Simulation summary

Compound & Space group & System & Functional & Result \\
\hline
AuBi2 & - & slab cut parallel to the (111) plane, thickness ≈ 8 Å, Sb substituted for the outermost Bi & GGA-PBE & mean distance to the nearest neighbour 3.011 Å; height between the outermost atoms 5.736 Å; distance from a replaced site to the nearest atom of the rest of the film 2.990 Å \\
rock-salt TiN & Fm-3m & (001) surface, 16.8 Å film & GGA-PBEsol & mean distance to the nearest neighbour 2.071 Å; distance between the film's outermost nuclei 14.84 Å; shortest distance between two atoms 1.981 Å \\
monoclinic Sc2Nb2AuAg(010) surface & Cm, #8 & t_film = 7.6 Å & GGA-PBE & mean distance to the nearest neighbour 2.753 Å; distance between the film's outermost nuclei 6.638 Å; shortest distance between two atoms 2.488 Å \\
K4BePAs & R3m & (11-20) surface, 8.5 Å film & GGA-PBE & mean distance to the nearest neighbour 2.699 Å; distance between the film's outermost nuclei 5.811 Å; shortest distance between two atoms 1.993 Å \\
Bi5SbSe9 & - & sheet & GGA-PBEsol & mean distance to the nearest neighbour 2.850 Å; height between the outermost atoms 6.955 Å; lattice constant a 7.089 Å; mean distance from Sb to its 6 nearest neighbours 2.889 Å; mean distance from Bi to its 6 nearest neighbours 2.947 Å \\
bcc molybdenum(110) surface & - & t_film = 4.4 Å & DFT-LDA & mean distance to the nearest neighbour 2.525 Å; distance between the film's outermost nuclei 1.987 Å; shortest distance between two atoms 2.525 Å \\
hexagonal Ag3Ge(11-20) surface & P-6m2, #187 & t_film = 5.7 Å & DFT-LDA & mean distance to the nearest neighbour 2.686 Å; distance between the film's outermost nuclei 4.037 Å; shortest distance between two atoms 2.647 Å \\
monoclinic NiZnAl2(100) surface & P21/m, #11 & t_film = 12.4 Å & GGA-PBE & mean distance to the nearest neighbour 2.489 Å; distance between the film's outermost nuclei 10.98 Å; shortest distance between two atoms 2.428 Å \\
LaSn2 & Cmmm & (100) surface, 4.5 Å film & GGA-PBEsol & mean distance to the nearest neighbour 3.087 Å; distance between the film's outermost nuclei 3.326 Å; shortest distance between two atoms 2.970 Å \\
SnGeS2 & Pmc21 & sheet, 1 layer & rev-vdW-DF2 & mean distance to the nearest neighbour 2.481 Å; height between the outermost atoms 2.795 Å; lattice constant a 3.857 Å; lattice constant b 4.291 Å \\
rhombohedral MoSiC2(11-20) surface & R3m, #160 & t_film = 7.8 Å & GGA-PBE & mean distance to the nearest neighbour 1.893 Å; distance between the film's outermost nuclei 6.478 Å; shortest distance between two atoms 1.809 Å \\
Heusler LuCu2In & Fm-3m & (110) surface, 9.3 Å film & GGA-PBE & mean distance to the nearest neighbour 2.799 Å; distance between the film's outermost nuclei 7.222 Å; shortest distance between two atoms 2.780 Å \\